Simulation summary

Q: What does r2SCAN give for SrCuPuS3 (Cmcm)?
A: The volume is 22.6 Å³/atom.

Task: estimate the r2SCAN result for NaPd3Si2 (Imm2).
Answer: Pd–Si nearest-neighbor distance 2.40 angstrom and Na–Pd nearest-neighbor distance 3.06 angstrom

Task: estimate the r2SCAN+U result for monoclinic Am5 O12 V2 (C2/m).
Answer: Am 6d contribution to N(E_F) in states per eV per Am atom 0.040, Am 5f contribution to N(E_F) in states per eV per Am atom 1.30, V 3d contribution to N(E_F) in states per eV per V atom 0.28 and O 2p contribution to N(E_F) in states per eV per O atom 0.11

Task: estimate the r2SCAN result for tetragonal Ba2 Ga1 Pd4 Sn3 (P-4m2).
Answer: modulus of the gallium nuclear quadrupole coupling e²Qq/h 0.933 MHz and highest zero-field quadrupole resonance frequency of the Ga nuclei 0.466 MHz

Task: estimate the r2SCAN+U shifted to the HSE06 gap result for triclinic Fe1 O6 Sr2 W1 (P-1).
Answer: static refractive index n(0) 2.23, optical permittivity ε_opt 4.98, index of refraction at 589 nm 2.57, Δn (long-wavelength limit) 0.055, optical birefringence at 589 nm 0.302 and lowest photon energy with direct absorption coefficient α_dir ≥ 1 μm⁻¹ 2.19 eV

Task: estimate the r2SCAN+rVV10 shifted to the HSE06 gap result for triclinic C15H13N5O (P-1).
Answer: lowest photon energy with direct absorption coefficient α_dir ≥ 1 μm⁻¹ 4.90 eV, calculated energy difference ΔE (absorption onset minus band gap) 0.04 eV, lowest photon energy with direct absorption coefficient α_dir ≥ 10 μm⁻¹ 4.97 eV, absorption coefficient at 589 nm from direct transitions 0.00 per μm and ideal PCE at 0.5 μm absorber thickness (direct transitions only) 0.0 %

Task: estimate the r2SCAN result for orthorhombic Ag3 Zn13 (Amm2).
Answer: ρλ product along the least favorable axis 9.75 ×10⁻¹⁶ Ω m²

Task: estimate the r2SCAN+rVV10 shifted to the HSE06 gap result for monoclinic S6 Sc2 Te1 Tl2 (C2/m).
Answer: refractive index at 589 nm at 21° to the c axis 3.32, n (λ = 589 nm, E at 38° to a) 3.82 and index of refraction along b at a wavelength of 589 nm 3.97